Formula & Space group & Case & Functional & Remark & Result \\
\hline
ZnCoRhTi (110) surface & No. 216 & 8.3 Å thick film & OFR2 & - & work function Φ 4.48 eV \\
Pt$_{2}$LaSrP$_{2}$ (11-20) surface & No. 164 & 4.1 Å thick film & HISS & - & calculated E$_{gap}$ 0.00 eV \\
GaY$_{3}$Se$_{6}$ & No. 36 & - & DFT (PBEsol) & doubtful & effective mass of electrons 0.66 m_e \\
Cr$_{2}$Mg$_{2}$O$_{7}$ (110) surface & No. 12 & 4.9 Å thick film & PET-OMat-S (machine-learned potential) & - & specific surface energy 0.53 J m-2 \\
NbW2Ge2Si4 & Fmm2 & Hf substituting for Nb, 1 in 4 & HSE06 hybrid DFT & doubtful & substitution energy 0.45 eV \\
Cu$_{3}$Pd$_{3}$Pt & No. 148 & - & EAM (force field) & - & single-crystal elastic constant C44 41.95 GPa; Poisson's ratio (Voigt–Reuss–Hill average) 0.356; isotropic aggregate V$_{P}$ 4.153 km/s; polycrystalline transverse sound velocity 1.965 km/s; elastic Debye temperature θ$_{D}$ 277.1 K \\
Pt$_{3}$TaCa$_{2}$Si$_{4}$ & No. 115 & point defect V$_{\mathrm{Ta}}^{0}$, vs. pure elements, 40 atoms/cell & vdW-DF-cx & doubtful: it includes the strain energy of another functional's geometry & formation energy E$_{f}$ 1.55 eV \\
ordered Ga$_{2.5}$Al$_{1.5}$N$_{3}$As & No. 156 & point defect As$_{\mathrm{Ga}}^{0}$ (site 5 of 5), periodic cell with 48 atoms & DFT-LDA & - & mean density of states in a window of roughly ±0.4 eV centred on E$_{F}$ 0.091 states/eV per atom \\
Hf$_{3}$Ge$_{2}$ & No. 127 & point defect Sb$_{\mathrm{Hf}}$ (4-fold site), 1/18 substitution & DFT (PBEsol) & - & mean density of states in a window of roughly ±0.4 eV centred on E$_{F}$ 0.566 states/eV per atom \\
Ni$_{5}$Ta (100) surface & No. 12 & 7.6 Å thick film & HSE12s & - & mean density of states in a window of roughly ±0.2 eV centred on E$_{F}$ 0.454 states/eV per atom \\
Co$_{3}$Ta$_{2}$Si (10-10) surface & No. 194 & 12.5 Å thick film & r2SCAN meta-GGA & - & mean nearest-neighbour distance 2.449 angstrom; distance between the top and bottom atomic planes of the slab 11.17 angstrom; separation of the closest pair of atoms 2.310 angstrom \\
A15 IrNb$_{3}$ & - & point defect Hf$_{\mathrm{Ir}}$, 1/8 substitution & HSE06 hybrid DFT & doubtful & substitution energy 3.04 eV \\
TaMoS4 & R3m & - & r2SCAN meta-GGA & - & mean density of states in a window of roughly ±0.4 eV centred on E$_{F}$ 0.333 states/eV per atom \\
α′-InAg$_{3}$ & No. 221 & point defect Ni$_{\mathrm{Ag}}$, x_Ni = 8.33% & r2SCAN meta-GGA & - & average distance from the dopant site to its 12 nearest neighbors 2.889 angstrom; volume change per atom -2.629 % \\
Sr2CN2F2 & P-3m1 & (11-20) surface, 4.0 Å film & GAM & - & valence band maximum below the vacuum level 4.43 eV \\
Ni$_{2}$PtPdHf$_{4}$Si$_{4}$ & No. 6 & - & r2SCAN meta-GGA & - & directional harmonic mean hole mass ⟨1/m$_{h}$*⟩⁻¹ 0.624 m_e; polycrystalline shear modulus in the Voigt-Reuss-Hill approximation 79.75 GPa; Hill-averaged Young's modulus 205.8 GPa; formation energy referenced to the R3m phases of Hf$_{2}$PtNiSi$_{2}$ and Hf$_{2}$PdNiSi$_{2}$ 0.315 meV per atom; Poisson's ratio (Voigt–Reuss–Hill average) 0.291; isotropic aggregate V$_{P}$ 5.195 km/s \\